DFT results

Task: estimate the DFT (PBEsol) result for Cu<sub>2</sub>MgSiS<sub>4</sub> (space group Pc, monoclinic).
Answer: elastic Debye temperature 367.4 K

Task: estimate the DFT (PBEsol) result for VHf2NbC4 (space group Cmmm).
Answer: elastic Debye temperature 651.3 K

Task: estimate the DFT (PBEsol) result for SrFe2P2 (space group I4/mmm).
Answer: elastic Debye temperature 450.2 K

Q: What does HSE06 hybrid DFT give for Mg<sub>3</sub>BeSTe<sub>3</sub> (space group R3m, rhombohedral)?
A: The elastic Debye temperature is 251.8 K.

Q: What does DFT (PBEsol) give for MoTi3N4 (space group Pmmm)?
A: The elastic Debye temperature is 780.3 K.

Task: estimate the DFT (PBEsol) result for AgInSnTe<sub>4</sub> (space group I-4, tetragonal).
Answer: elastic Debye temperature 161.6 K

Q: What does DFT (PBEsol) give for LiMg<sub>2</sub>NTe (space group P4/mmm, tetragonal)?
A: The elastic Debye temperature is 480.9 K.

Q: What does DFT (PBEsol) give for MgLaPdAg (space group R3m, rhombohedral)?
A: The elastic Debye temperature is 231.9 K.

Task: estimate the DFT (PBEsol) result for RuAu (space group P-3m1, trigonal).
Answer: elastic Debye temperature 274.4 K

Task: estimate the DFT (PBEsol) result for WIr2In (space group P4/mmm).
Answer: elastic Debye temperature 337.4 K

Q: What does DFT (PBEsol) give for Ca<sub>2</sub>PbSe<sub>3</sub> (space group P-3m1, trigonal)?
A: The elastic Debye temperature is 266.2 K.

Q: What does HSE06 hybrid DFT give for MoAl2 (space group Cmmm)?
A: The elastic Debye temperature is 547.7 K.

Task: estimate the DFT (PBEsol) result for In<sub>3</sub>AlAs<sub>3</sub>Sb (space group Pmm2, orthorhombic).
Answer: elastic Debye temperature 246.5 K

Task: estimate the DFT (PBEsol) result for LaPtP (space group P-6m2, hexagonal).
Answer: elastic Debye temperature 270.8 K

Q: What does DFT (PBEsol) give for NiAg<sub>2</sub>Cu<sub>3</sub> (space group P2/m, monoclinic)?
A: The elastic Debye temperature is 309.9 K.

Task: estimate the DFT (PBEsol) result for Pt<sub>4</sub>AgCu<sub>5</sub> (space group Pmmm, orthorhombic).
Answer: elastic Debye temperature 296.1 K

Q: What does DFT (PBEsol) give for copper germanium sulphide (space group Cmc2<sub>1</sub>, orthorhombic)?
A: The elastic Debye temperature is 359.6 K.
When Cu2GeS3 (Cc) is measured, the Debye temperature is 254 K (300 K).

Task: estimate the DFT (PBEsol) result for PdCuIn<sub>2</sub> (space group P4/mmm, tetragonal).
Answer: elastic Debye temperature 211.7 K

Task: estimate the DFT (PBEsol) result for SrGeTe2 (space group R-3m).
Answer: elastic Debye temperature 231.7 K

Task: estimate the DFT (PBEsol) result for WPt2Cu (space group P4/mmm).
Answer: elastic Debye temperature 348.0 K

Task: estimate the DFT (PBEsol) result for Ba2PtO4 (space group Cmmm).
Answer: elastic Debye temperature 283.7 K

Task: estimate the DFT (PBEsol) result for PbHg3TeSe3 (space group Cm).
Answer: elastic Debye temperature 112.7 K

Q: What does r2SCAN meta-GGA give for In<sub>6</sub>NbSbTe<sub>4</sub> (space group C2/m, monoclinic)?
A: The elastic Debye temperature is 153.9 K.

Task: estimate the DFT (PBEsol) result for CsKTa2O6 (space group Fm-3m).
Answer: elastic Debye temperature 562.0 K

Task: estimate the DFT (PBEsol) result for TaRhAu<sub>2</sub> (space group P4/mmm, tetragonal).
Answer: elastic Debye temperature 232.1 K

Task: estimate the HISS+SOC result for K<sub>3</sub>AuI<sub>2</sub> (space group I4/mmm, tetragonal).
Answer: elastic Debye temperature 119.8 K

Task: estimate the DFT (PBEsol) result for LuZnAsO (space group P4/nmm).
Answer: elastic Debye temperature 281.7 K

Q: What does BLYP+D3(BJ)-ATM give for Ba<sub>2</sub>PtH<sub>4</sub> (space group I4/mmm, tetragonal)?
A: The elastic Debye temperature is 184.7 K.

Task: estimate the DFT (PBEsol) result for SrPdO<sub>3</sub> (space group P6<sub>3</sub>22, hexagonal).
Answer: elastic Debye temperature 377.3 K

Q: What does DFT (PBEsol) give for Al6BSb7 (space group R3m)?
A: The elastic Debye temperature is 285.8 K.

Task: estimate the HSE06 hybrid DFT result for K<sub>3</sub>LuBrCl<sub>5</sub> (space group P1, triclinic).
Answer: elastic Debye temperature 160.7 K

Task: estimate the DFT (PBEsol) result for CsRbCdBe<sub>2</sub>O<sub>4</sub> (space group Cm, monoclinic).
Answer: elastic Debye temperature 250.6 K